OFR2 run on rhombohedral CY3 in R-3c finished: mean density of states in a window of roughly ±0.2 eV centred on E_F = 1.438 states/eV per atom